First-principles data

At the hybrid DFT (HSE06) level, In4 Pd1 Sr1 [Cmcm] (r2SCAN-relaxed structure, a < c < b) shows a product ρλ of resistivity and mean free path (constant mean free path, along a) of 12.8 ×10⁻¹⁶ Ω m², a product ρλ of resistivity and mean free path (constant mean free path, along b) of 22.3 ×10⁻¹⁶ Ω m², a product ρλ of resistivity and mean free path (constant mean free path, along c) of 18.6 ×10⁻¹⁶ Ω m² and a product ρλ of resistivity and mean free path (constant mean free path, from the conductivity's mean over directions) of 17.0 ×10⁻¹⁶ Ω m². According to LAK, Y5Ge4 [Cmce] (r2SCAN structure, axes b < c < a) has a product ρλ of resistivity and mean free path (constant mean free path, along a) of 321 ×10⁻¹⁶ Ω m², a product ρλ of resistivity and mean free path (constant mean free path, along b) of 24.9 ×10⁻¹⁶ Ω m², a product ρλ of resistivity and mean free path (constant mean free path, along c) of 23.9 ×10⁻¹⁶ Ω m² and a product ρλ of resistivity and mean free path (constant mean free path, from the conductivity's mean over directions) of 35.3 ×10⁻¹⁶ Ω m². According to r2SCAN + SOC, hexagonal Pd2Ge [P-62m] (r²SCAN geometry) has a product ρλ of resistivity and mean free path (constant mean free path, along a) of 20.1 ×10⁻¹⁶ Ω m², a product ρλ of resistivity and mean free path (constant mean free path, along c) of 13.4 ×10⁻¹⁶ Ω m² and a product ρλ of resistivity and mean free path (constant mean free path, from the conductivity's mean over directions) of 17.2 ×10⁻¹⁶ Ω m². According to LAK, Ga1 Y1 Zn1 [P63/mmc] (r²SCAN geometry) has a product ρλ of resistivity and mean free path (constant mean free path, along a) of 17.9 ×10⁻¹⁶ Ω m², a product ρλ of resistivity and mean free path (constant mean free path, along c) of 27.7 ×10⁻¹⁶ Ω m² and a product ρλ of resistivity and mean free path (constant mean free path, from the conductivity's mean over directions) of 20.3 ×10⁻¹⁶ Ω m². At the DFT (PBEsol) level, Cu3Au-type HfRh3 (r²SCAN geometry) shows a product ρλ of resistivity and mean free path (constant mean free path) of 7.18 ×10⁻¹⁶ Ω m². At the r2SCAN + SOC level, Ga1 Hf1 Pt1 [P-62c] (r²SCAN geometry) shows a product ρλ of resistivity and mean free path (constant mean free path, along a) of 100 ×10⁻¹⁶ Ω m², a product ρλ of resistivity and mean free path (constant mean free path, along c) of 24.8 ×10⁻¹⁶ Ω m² and a product ρλ of resistivity and mean free path (constant mean free path, from the conductivity's mean over directions) of 49.7 ×10⁻¹⁶ Ω m². According to DFT (r2SCAN), Ga3 Rh1 [P42/mnm] (r²SCAN geometry) has a product ρλ of resistivity and mean free path (constant mean free path, along a) of 79.2 ×10⁻¹⁶ Ω m², a product ρλ of resistivity and mean free path (constant mean free path, along c) of 40.2 ×10⁻¹⁶ Ω m² and a product ρλ of resistivity and mean free path (constant mean free path, from the conductivity's mean over directions) of 59.8 ×10⁻¹⁶ Ω m². At the DFT (r2SCAN) level, L12 Cu3Au [Pm-3m] (remark: not checked against measurements) shows a product ρλ of resistivity and mean free path (constant mean free path) of 9.21 ×10⁻¹⁶ Ω m². According to hybrid DFT (HSE06), niobium indium carbide MAX phase [P63/mmc] (r²SCAN geometry) has a product ρλ of resistivity and mean free path (constant mean free path, along a) of 12.9 ×10⁻¹⁶ Ω m², a product ρλ of resistivity and mean free path (constant mean free path, along c) of 21.8 ×10⁻¹⁶ Ω m² and a product ρλ of resistivity and mean free path (constant mean free path, from the conductivity's mean over directions) of 14.9 ×10⁻¹⁶ Ω m². According to LAK, Ca1 Ga2 Ni1 [Cmcm] (r2SCAN-relaxed structure, a < c < b) has a product ρλ of resistivity and mean free path (constant mean free path, along a) of 12.0 ×10⁻¹⁶ Ω m², a product ρλ of resistivity and mean free path (constant mean free path, along b) of 18.9 ×10⁻¹⁶ Ω m², a product ρλ of resistivity and mean free path (constant mean free path, along c) of 10.0 ×10⁻¹⁶ Ω m² and a product ρλ of resistivity and mean free path (constant mean free path, from the conductivity's mean over directions) of 12.7 ×10⁻¹⁶ Ω m². At the hybrid DFT (HSE06) level, calcium nickel nitride [P42/mmc] (remark: not checked against measurements; this method has a lower state, which isn't used) shows a product ρλ of resistivity and mean free path (constant mean free path, along a) of 9.25 ×10⁻¹⁶ Ω m², a product ρλ of resistivity and mean free path (constant mean free path, along c) of 542 ×10⁻¹⁶ Ω m² and a product ρλ of resistivity and mean free path (constant mean free path, averaged over directions) of 13.8 ×10⁻¹⁶ Ω m². According to DFT (PBEsol), Au2 Sr1 [Imma] (relaxed using the r2SCAN functional, a the shortest axis and c the longest) has a product ρλ of resistivity and mean free path (constant mean free path, along a) of 15.8 ×10⁻¹⁶ Ω m², a product ρλ of resistivity and mean free path (constant mean free path, along b) of 26.5 ×10⁻¹⁶ Ω m², a product ρλ of resistivity and mean free path (constant mean free path, along c) of 17.6 ×10⁻¹⁶ Ω m² and a product ρλ of resistivity and mean free path (constant mean free path, from the conductivity's mean over directions) of 19.0 ×10⁻¹⁶ Ω m². At the r2SCAN + SOC level, In1 P1 Pd5 [P4/mmm] (r²SCAN geometry) shows a product ρλ of resistivity and mean free path (constant mean free path, along a) of 36.6 ×10⁻¹⁶ Ω m², a product ρλ of resistivity and mean free path (constant mean free path, along c) of 22.1 ×10⁻¹⁶ Ω m² and a product ρλ of resistivity and mean free path (constant mean free path, from the conductivity's mean over directions) of 30.0 ×10⁻¹⁶ Ω m². At the LAK level, Mo1 Ni1 P8 [P-31c] (r²SCAN geometry) shows a product ρλ of resistivity and mean free path (constant mean free path, along a) of 182 ×10⁻¹⁶ Ω m², a product ρλ of resistivity and mean free path (constant mean free path, along c) of 82.7 ×10⁻¹⁶ Ω m² and a product ρλ of resistivity and mean free path (constant mean free path, from the conductivity's mean over directions) of 130 ×10⁻¹⁶ Ω m². According to DFT (PBEsol), Co1 Hf1 P1 [Pnma] (crystal structure from r2SCAN, cell edges b, a, c in order of increasing length) has a product ρλ of resistivity and mean free path (constant mean free path, along a) of 193 ×10⁻¹⁶ Ω m², a product ρλ of resistivity and mean free path (constant mean free path, along b) of 104 ×10⁻¹⁶ Ω m², a product ρλ of resistivity and mean free path (constant mean free path, along c) of 145 ×10⁻¹⁶ Ω m² and a product ρλ of resistivity and mean free path (constant mean free path, from the conductivity's mean over directions) of 138 ×10⁻¹⁶ Ω m². According to RPBE, Ti3B4 [Immm] (remark: not checked against measurements) has a product ρλ of resistivity and mean free path (constant mean free path, along a) of 8.74 ×10⁻¹⁶ Ω m², a product ρλ of resistivity and mean free path (constant mean free path, along b) of 19.5 ×10⁻¹⁶ Ω m², a product ρλ of resistivity and mean free path (constant mean free path, along c) of 21.3 ×10⁻¹⁶ Ω m² and a product ρλ of resistivity and mean free path (constant mean free path, averaged over directions) of 14.1 ×10⁻¹⁶ Ω m².